## Al3CoRu2 in I4/mmm, #139, iron substituting for cobalt, Fe doping level: 12.5%
mBEEF results
remark: doubtful
density of states within about 0.4 eV of the Fermi level: 0.452 states/eV per atom
spin polarisation near the Fermi level: -4.93 %
net spin moment of the cell: 3.619 μB
largest spin moment on one atom: 2.710 μB

## BeMn3Se4 in P-43m, #215
DFT (r2SCAN) results
remark: not the ground state
transverse speed of sound in a polycrystal: 2.309 km/s
elastic Debye temperature: 269.3 K

## NdRu2Ge2 in I4/mmm, (100) surface, 6.3 Å film
DFT (PBEsol) results
work function: 4.26 eV

## Ta4WTe10 in Cm, Bi substituting for Te (site 5 of 10), 1 in 30
SG4 results
density of states within about 0.4 eV of the Fermi level: 0.618 states/eV per atom

## Ag2AlBS4 in C2, #5
DFT (r2SCAN) results
volume: 18.6 Å³ per atom

## CoMnSiV in F-43m, #216, (110) face, 4.0 Å thin film
DFT (PBEsol) results
remark: doubtful
calculated band gap: 0.00 eV

## 2H-NbSe2 in P63/mmc, P substituting for Se, 1 in 36
DFT (r2SCAN) results
remark: doubtful: the cells may differ in a second way, such as a distortion that only some of them made, so their differences needn't come from the stated change
density of states within about 0.4 eV of the Fermi level: 0.571 states/eV per atom

## AlFeSi in I4mm, #107, neutral iron antisite on the aluminum site, supercell of 27 atoms
HISS results
density of states within about 0.4 eV of the Fermi level: 0.144 states/eV per atom
spin polarisation near the Fermi level: -17.83 %
net spin moment of the cell: 10.04 μB
largest spin moment on one atom: 2.425 μB

## AlHf2Ni4Zn in P-3m1, #164, (10-10) face, 10.5 Å thin film
GAM results
remark: doubtful: it includes the strain energy of another functional's geometry
surface energy: 2.54 J/m²

## ScNi2P2 in I4/mmm
hybrid DFT (HSE06) results
calculated band gap: 0.00 eV

## HgS2Te3Zn4 in R3m, #160, neutral tellurium antisite on the mercury site, supercell of 40 atoms
DFT (r2SCAN) results
net spin moment of the cell: 2 μB
largest spin moment on one atom: 0.571 μB

## Ruddlesden-Popper Ba2O4Zr in I4/mmm, #139, scandium substituting for barium, substituted fraction x = 1/10
r²SCAN+D3(BJ)-ATM results
substitution energy: 1.86 eV